Calculated properties

formula  space group  theory  modulus of rigidity (G) [GPa]  modulus of elasticity [GPa]
LaMoO3  Pnma  r²SCAN  65  173
MgHfBr6  R-3  r²SCAN+rVV10  20  49
FeB-type lanthanum monosilicide  -  r²SCAN+rVV10  42  106
Y5AsTe4  R-3m  r²SCAN+rVV10  34  87
La3Pd2Cu3  Cmcm  r²SCAN  17  47
Nd5Bi3  P63/mcm  r²SCAN+rVV10  32  83
AgZn2AlO4  I-42m  r²SCAN  33  92
wurtzite-stannite Cu2CdGeS4  Pmn21  r²SCAN+rVV10  29  78
HfGeTe4  Cmc21  r²SCAN+D4  19  46
Mn3WO6  R-3  r²SCAN+U+rVV10  49  131
Mg3Ag2Hg  P-3m1  r²SCAN+rVV10  29  77
Eu7Er8TiTe16  R-3m  r²SCAN+rVV10  32  80